Calculations on the reaction Si-H + HF → Si-F + H2 of one molecule with one Si-H bond in a-SiN:H with 20 at.% H (Si₄₄N₆₂H₂₆ model) (min. found across such bonds) with PBE0-D3(BJ) on r²SCAN+rVV10 geometries (remark: the same calculation in r2SCAN+rVV10 missed its lab check on reaction energies; the glass is a bond-switching model) yield a reaction energy (relative to the gas-phase molecule and pristine glass, by-product in the gas phase, negative if exothermic) of -1.48 eV.
Calculations on the reaction O-SiH(NMe2)2* + OH → O-Si(NMe2)2* + H2O (hydrogen abstraction by a radical; following O-H* + SiH(NMe2)3 → O-SiH(NMe2)2* + HNMe2; the grafted Si is bonded to one O of the surface) on (101)-oriented alpha-cristobalite SiO₂ with a silanol number of 4.9 OH/nm2 (all single silanols) (slab area 1.63 nm² per cell) with RPBE//r²SCAN+rVV10 (remark: not checked against measurements) yield a reaction energy with reactants and products at infinite separation of -1.26 eV, a ΔE (separated reactants → adsorbed products, before desorption) of -1.34 eV and a volatile by-product desorption energy of 0.08 eV.
Calculations on the reaction AcOH → C2H3O2* + H* (by C-H scission; AcOH = acetic acid) on clean Mo(110) (simulation cell cross-section 1.12 nm²) with r²SCAN+rVV10 (remark: not checked against measurements) yield a reaction energy to the adsorbed products relative to the separated reactants (annealed surface) of -2.20 eV.
Calculations on the reaction SiCl3* + H* → SiCl2* + HCl(g) (elimination from an adsorbed fragment; the group's Cl leaves with the other site's H, and its Si atom bonds to that site) at neighbouring atoms of two dimers in one row (Ge-SiCl3 and Ge-H) on Si(001)-(2×1) with all other surface sites capped by H (periodic surface cell, 2.36 nm²) with RPBE//r²SCAN+rVV10 (remark: not checked against measurements) yield a reaction energy to the separated products of 1.31 eV, an E_rxn, adsorbed final state, no desorption of 1.49 eV and an energy of desorption of the gaseous product of -0.18 eV.
Calculations on formation of cyclo[C(CHC)CHCHCHCHCH]* and H* from cyclo[C(CHCH)CHCHCHCHCH]* on the Ru(10-11) facet with optB88-vdW//rev-vdW-DF2 (remark: not checked against measurements) yield a reaction energy at infinite separation of the adsorbed species of -0.27 eV.
With optB88-vdW//rev-vdW-DF2, we obtain for the reaction SiCl3OCH(CH2N(CH3)2)(CH3)* → SiCl2OCH(CH2N(CH3)2)(CH3)* + Cl* on Ni-terminated δ-Ni2Si(100) (axes b < a < c) (remark: not checked against measurements) a reaction energy at infinite separation of the adsorbed species of -1.26 eV.
With HSE06-D3(BJ)//r²SCAN+rVV10, we obtain for the reaction N-GaMe2* + H → N-GaMe* + CH4 (ligand's removal by a hydrogen atom; following N-H* + GaMe3 → N-GaMe2* + CH4; the grafted Ga is bonded to one N and one NH2 of the surface) on NH₂/H-terminated GaN(10-10), with one NH₂ per surface Ga and one H per surface N (periodic surface cell, 0.99 nm²) (remark: not checked against measurements; its electronic state is in doubt) an energy of the separated products relative to the separated reactants of -1.08 eV, a ΔE_rxn from the separated reactants to the separated products, at the most favourable site found of -1.12 eV, a reaction energy ΔE, separated reactants → adsorbed products (before desorption) of -1.23 eV and an energy of desorption of the gaseous product of 0.15 eV.
With rev-vdW-DF2, we obtain for the reaction Mo((CH3)3CN)2(CH3NCH2)(N(CH3)2)* → Mo((CH3)3CN)2(N(CH3)2)* + CH3NCH2* on Si-terminated tetragonal MoSi2(112) (remark: this method puts whole depositions too far uphill) a reaction energy at infinite separation of the adsorbed species of -1.23 eV.
With RPBE//rev-vdW-DF2, we obtain for C₂H₄* dissociation to CH₂CH* + H* on CH/Ir(111) with 7.8 CH species/nm² (cell cross-section 1.03 nm^2) (remark: not checked against measurements) a reaction energy at infinite separation of the adsorbed species of 0.05 eV.
Calculations on CF₃C(O)₂CHC(O)O* → CF₃C(O)₂CHCO* + O* on Cu(111) with optB88-vdW//rev-vdW-DF2 (remark: not checked against measurements) yield a reaction energy at infinite separation of the adsorbed species of 0.31 eV.
With RPBE//rev-vdW-DF2, we obtain for the reaction cyclo[C(CH2CH3)(Si)CHCHCHCH]* → (EtCp)* + Si* on Si-terminated CoSi2(111) (remark: not checked against measurements) a reaction energy at infinite separation of the adsorbed species of 0.47 eV.
With rev-vdW-DF2, we obtain for the reaction AlH(CH3)2* → Al(CH3)2* + H* on Al/Ir-terminated IrAl(110) (remark: this method puts whole depositions too far uphill; a bond is so stretched that an adsorbate may be little more than its pieces) a reaction energy at infinite separation of the adsorbed species of -0.04 eV.
With r²SCAN+rVV10//rev-vdW-DF2, we obtain for the reaction SiHF3* → SiF3* + H* on W(110) (remark: not checked against measurements) a reaction energy at infinite separation of the adsorbed species of -1.93 eV.
With rev-vdW-DF2, we obtain for the reaction Al(C2H5)2(dmap)* → Al(C2H5)2* + dmap* on Al-terminated θ-CuAl2(001) (dmap: 1-dimethylamino-2-propoxide) (remark: this method puts whole depositions too far uphill) a reaction energy at infinite separation of the adsorbed species of 0.25 eV.
Calculations on the step NH₃* + O* → NH₂* + OH* on Al₃Ti(110) with Al termination with r²SCAN+rVV10//rev-vdW-DF2 (remark: not checked against measurements) yield a reaction energy at infinite separation of the adsorbed species of 0.30 eV.
Calculations on the reaction O-H* + Ru(dmbd)(CO)3 → O-Ru(CO)3(dmbd·H)* (Ru(dmbd)(CO)3 = tricarbonyl(2,3-dimethylbutadiene)ruthenium) on OH-terminated a-WO₃ (4.1 OH/nm²) as a model for tungsten native oxide (simulation cell cross-section 1.46 nm²) with optB88-vdW//r²SCAN+rVV10 (remark: not checked against measurements; one patch of a glass that a learned potential made) yield a reaction energy with the products still adsorbed, referenced to the separated reactants of -1.02 eV.
Calculations on H abstraction from adsorbed AlH₃(N(CH₃)₃), giving AlH₂(N(CH₃)₃)* + H*, on Ni(111) with RPBE//rev-vdW-DF2 (remark: this method puts whole depositions too far uphill) yield a reaction energy at infinite separation of the adsorbed species of -0.21 eV.
With r²SCAN+rVV10//rev-vdW-DF2, we obtain for the reaction Ti(N(CH3)2)3(NH2)(Cp)* → Ti(N(CH3)2)3Cp(NH)* + H* on N/Ti-terminated TiN(100) (remark: this method puts whole depositions too far uphill) a reaction energy at infinite separation of the adsorbed species of 0.34 eV.
With r²SCAN+rVV10, we obtain for the reaction [C2H5O]* + HfCl4 → Cl* + [C2H5O]HfCl3 at a full inhibitor layer of ethanol (bound by EtOH + OH* → C2H5O* + H2O; 4.7 per nm²), less one molecule per cell, on a-Ta₂O₅ (4.7 OH/nm²) (simulation cell cross-section 1.27 nm²) (remark: not checked against measurements; one patch of a glass that a learned potential made; the slab has a lower form) a reaction energy with the products still adsorbed, referenced to the separated reactants of -1.47 eV and a reaction energy between isolated reactants and isolated products of 0.06 eV.
With optB88-vdW//rev-vdW-DF2, we obtain for CH₃OH* dissociation to CH₃O* + H* on the CoAl(110) surface exposing both Al and Co (remark: not checked against measurements) a reaction energy at infinite separation of the adsorbed species of -1.25 eV.
Calculations on the reaction O-H* + HfCl4 → O-HfCl3* + HCl at a full inhibitor layer of (dimethylamino)trimethylsilane (bound by SiMe3(NMe2) + H* → SiC3H9* + C2H7N; 2.0 per nm²), less one molecule per cell, on β-Si3N4(0001) with 6.0 OH and 6.0 NH per nm² (1.50 nm² cell) with optB88-vdW//r²SCAN+rVV10 (remark: not checked against measurements; the slab has a lower form) yield a reaction energy between isolated reactants and isolated products of -0.41 eV.
With r²SCAN+rVV10, we obtain for the reaction Hf(NMe2)4 → HfC8H24N4(H)* (in which the surface's O-H bond parts, with what it took from the surface in brackets; Hf(NMe2)4 = tetrakis(dimethylamido)hafnium) at a full inhibitor layer of hexafluoroacetylacetone (enol) (bound by Hhfac + OH* → C5HO2F6* + H2O; 2.5 per nm²) on a-HfO₂ (6.7 OH/nm²) (simulation cell cross-section 1.19 nm²) (remark: not checked against measurements; one patch of a glass that a learned potential made; other bonds change too) a reaction energy with the products still adsorbed, referenced to the separated reactants of -0.33 eV.
With rev-vdW-DF2, we obtain for the cleavage of adsorbed Si₂H₆ into 2 surface-bound SiH₃ fragments on the Si-terminated (210) facet of TiSi (unit cell with b < c < a) (remark: not checked against measurements; an adsorbate has partly split) a reaction energy at infinite separation of the adsorbed species of -0.09 eV.
With PBE0-D3(BJ) on r²SCAN+rVV10 geometries, we obtain for the reaction Si-O + H2 → Si-H + H-O of one molecule with one Si-O bond in fluorinated silicate glass (SiOF) containing 7 at.% F (Si₃₆F₈O₆₈ cell) (min. found across such bonds) (remark: the same calculation in r2SCAN+rVV10 missed its lab check on reaction energies; the glass is a bond-switching model) an overall reaction energy from the free gas molecule and guest-free glass to the product (negative if downhill) of 0.68 eV.